DFT results

compound  symmetry  case  functional  shortest Ti–As bond length, q = +1 [Å]  off-centre displacement of the Ti atom at charge +1 [Å]  shortest Ti–As bond length, q = 0 [Å]  off-centre displacement of the Ti atom at charge 0 [Å]  shortest Ti–As bond length, q = -1 [Å]  off-centre displacement of the Ti atom at charge -1 [Å]
ordered In₀.₂₅Al₀.₇₅As  #215  substitutional titanium on the indium site, an ordered alloy  DD-RSH-CAM  2.47  0.02  2.54  0.01  2.59  0.00